Calculated properties

formula, space group, functional, resistivity at 300 K with current parallel to a [uOhm cm], electrical resistivity along the c axis at 300 K [uOhm cm]
Rh1 Sn1 Th1, "P-62m, No. 189", r²SCAN, 73, 27